Computed values

crystal & system & functional & remark & log10 of the uptake rate ratio of W(110) to Si$_{3}$N$_{4}$ at 250 °C & log10 of the uptake rate ratio of W(110) to Si$_{3}$N$_{4}$ at 400 °C & log10 of the uptake rate ratio of W(110) to Si$_{3}$N$_{4}$ at 550 °C \\
\hline
bare W(110) versus amorphous Si3N4 with 4.3 NH2 and 4.3 NH per nm² & initial uptake of MoOF4 after the inhibitor aniline (100 Pa; a full layer wherever it stays), precursor at 10 Pa & transition-state theory on rev-vdW-DF2//r2SCAN+rVV10 (no better than guessing on published processes) & this method missed its lab check on sticking probabilities; first steps on ideal surfaces, not a film's selectivity; one patch of a glass that a learned potential made; the slab has a lower form; this approach missed its lab check on selectivity; uptake on W(110) may be too high & 0.0 & 0.1 & 0.2 \\